HSE06 gives ZrVO₄ (#109) a calculated band gap of 2.11 eV.
HSE06 gives Ba₃PbTe₄ (#47) a calculated band gap of 2.18 eV.
HSE06 predicts that Na₂HfGe₂O₇ (#2) has a calculated band gap of 5.59 eV.
HSE06 gives HfRu4Sn3 (I4/mmm) a calculated band gap of 0.00 eV.
r2SCAN+rVV10 gives UO₂At (#63) a calculated band gap of 0.40 eV.
r2SCAN+U gives Gd₂NiPtO₆ (#14) a calculated band gap of 2.17 eV.
r2SCAN+U+rVV10 predicts that FeTeCl7 (P1) has a calculated band gap of 2.54 eV.
HSE06 gives C₆H₁₃N₃O₉S₂ (#2) a calculated band gap of 4.51 eV.
HSE06 predicts that Rb₂USe₂Br₂ (#139) has a calculated band gap of 1.86 eV.
HSE06 predicts that Na₄HgAs₂ (#166) has a calculated band gap of 1.22 eV.
r²SCAN gives La2Pd3InGe4 (P-4m2) a calculated band gap of 0.00 eV.
r²SCAN gives Y2Pd3AlSi4 (P-4m2) a calculated band gap of 0.00 eV.
HSE06 predicts that C₂₀H₁₂Cl₄N₂O₂ (#2) has a calculated band gap of 4.22 eV.
HSE06 predicts that Ni₃GeSe₅ (#10) has a calculated band gap of 0.13 eV.
HSE06 predicts that Li₂Cu₅Si₄O₁₄ (#2) has a calculated band gap of 4.08 eV.
r2SCAN+rVV10 gives Na₂Sn₃Br₈ (#12) a calculated band gap of 2.67 eV.
HSE06 predicts that Cs2PbCd2Se4 (C2/m) has a calculated band gap of 2.24 eV.
HSE06 gives CsKLiBi (R3m) a calculated band gap of 0.47 eV.
r²SCAN predicts that RhIrAs₆ (#12) has a calculated band gap of 0.00 eV.
r²SCAN predicts that Zn₃Al₉S₁₆ (#160) has a calculated band gap of 0.00 eV.
HSE06 predicts that ordered Rb₂.₅Li₀.₅Sb (#194) has a calculated band gap of 0.79 eV.
r²SCAN predicts that LiRhGa₅ (#123) has a calculated band gap of 0.00 eV.
r2SCAN+rVV10 predicts that ordered Cs₀.₂K₀.₈Br (#71) has a calculated band gap of 4.91 eV.
HSE06 predicts that Sr₂EuSbBr₃ (#123) has a calculated band gap of 1.82 eV.